When the ligand transfer F* + CH3OH → OCH3* + HF, which hands OCH3 to a top Zn atom (originally bonded to 4 F and 1 O) on fluorinated wurtzite ZnO(10-10), with 11.9 F per nm² (1.34 nm² cell) is calculated with r²SCAN+rVV10 (remark: the surface is metastable, as it has a lower form), the r(O-Zn) at the TS, bond formed is 1.94 Å, the r(H-F) at the TS, bond formed is 0.93 Å, the r(H-O) at the TS, bond broken is 2.17 Å, the F-Zn distance at the transition state, a bond that the reaction breaks, shorter of two is 3.63 Å, the r‡(F-Zn), longer of two cleaved bonds is 4.20 Å and the lower bound on ν‡, the imaginary frequency at the saddle point is 325 cm⁻¹.